Simulation summary

r²SCAN predicts that a (10-11) slab of Ag3Te (P6_3/mmc, #194) (10.6 Å film) has a vacuum work function of 4.56 eV.